DFT (r2SCAN) predicts that Cr5Si in P-3m1 has a K$_{0}$ of 118 GPa.
DFT (r2SCAN) predicts that AgInAl$_{4}$Se$_{8}$ in F-43m, no. 216 has a K$_{0}$ of 70 GPa.
DFT (r2SCAN) predicts that Ca$_{5}$Ge$_{3}$H in I4/mcm, no. 140 has a K$_{0}$ of 46 GPa.
DFT (r2SCAN) predicts that HoMo6Se8 in R-3 has a K$_{0}$ of 81 GPa.
DFT (r2SCAN) predicts that LaIr$_{4}$Ge$_{6}$ in I-42m, no. 121 has a K$_{0}$ of 162 GPa.
r2SCAN+rVV10 gives Cu2CdIn2Se5 in Cm a K$_{0}$ of 62 GPa.
r2SCAN+U gives Co$_{2}$As$_{2}$O$_{5}$ in Pccn, no. 56 a K$_{0}$ of 93 GPa.
DFT (r2SCAN) gives YNb15B16 in Cmm2 a K$_{0}$ of 256 GPa.
DFT (r2SCAN) gives Ti2NbO6 in Cmmm a K$_{0}$ of 228 GPa.
r2SCAN+D4 predicts that tetradymite (Bi2Te2S) in R-3m has a K$_{0}$ of 27 GPa.
DFT (r2SCAN) gives Sc$_{17}$RuMo$_{3}$O$_{36}$ in P1, no. 1 a K$_{0}$ of 175 GPa.
DFT (r2SCAN) gives Co$_{2}$AlSn in Fm-3m, no. 225 a K$_{0}$ of 171 GPa.
r2SCAN+rVV10 gives Zn$_{2}$TaN$_{3}$ in Cmc2$_{1}$, no. 36 a K$_{0}$ of 165 GPa.
DFT (r2SCAN) gives triclinic Mg$_{2}$B$_{2}$O$_{5}$ a K$_{0}$ of 129 GPa.
DFT (r2SCAN) predicts that Sc5BS4 in I4/m has a K$_{0}$ of 102 GPa.
r2SCAN+D4 predicts that Si$_{2}$Te in P-1, no. 2 has a K$_{0}$ of 30 GPa.
r2SCAN+rVV10 predicts that CaGeSe$_{2}$ in Pm, no. 6 has a K$_{0}$ of 43 GPa.
DFT (r2SCAN) gives TiCo$_{4}$Ga$_{3}$ in Im-3m, no. 229 a K$_{0}$ of 175 GPa.
DFT (r2SCAN) predicts that HfCuGa in P6$_{3}$/mmc, no. 194 has a K$_{0}$ of 141 GPa.
DFT (r2SCAN) predicts that La$_{3}$Pd$_{2}$Cu$_{3}$ in Cmcm, no. 63 has a K$_{0}$ of 64 GPa.
DFT (r2SCAN) predicts that Sr$_{2}$HgIn$_{3}$ in P3m1, no. 156 has a K$_{0}$ of 38 GPa.
DFT (r2SCAN) predicts that Li$_{8}$NiTa$_{7}$O$_{24}$ in P1, no. 1 has a K$_{0}$ of 82 GPa.
r2SCAN+rVV10 gives RbLiPbF6 in P-31c a K$_{0}$ of 29 GPa.
DFT (r2SCAN) gives SrCa$_{5}$O$_{6}$ in C2/m, no. 12 a K$_{0}$ of 112 GPa.